DFT results

Calculations on C13H12AgN3S2 [P-1] with HSE06 yield a theoretical energy gap of 3.48 eV.
With r2SCAN, we obtain for samarium cobalt germanide (Sm2CoGe2) [C2/m] an elastic stiffness constant C44 of 62.5 GPa, an elastic stiffness constant C55 of 45.1 GPa, an elastic stiffness constant C66 of 63.7 GPa, an elastic stiffness constant C15 of -10.4 GPa, an elastic stiffness constant C25 of 3.8 GPa and an elastic stiffness constant C35 of 6.0 GPa.
With r2SCAN, we obtain for intermetallic YMg2Au4Sn [R-3m] an Y 4d partial density of states at the Fermi level per eV per Y atom of 0.80, an Au 5d partial density of states at the Fermi level per eV per Au atom of 0.063, a Sn 5s partial density of states at the Fermi level per eV per Sn atom of 0.050 and a Sn 5p partial density of states at the Fermi level per eV per Sn atom of 0.55.
Calculations on lanthanum chromium nitride (LaCr4N4) [I4/m] with r2SCAN yield an unscreened free-carrier plasma energy ħω_p of 2.59 eV, a minimum Drude plasma frequency over polarization directions of 0.81 eV, a lowest volume plasmon energy E_p of 14.10 eV, an interband threshold energy E_ib of 0.40 eV, an α_s (opaque sample) of 52 % and a light transmittance τ_v of a 10 nm layer of 31 %.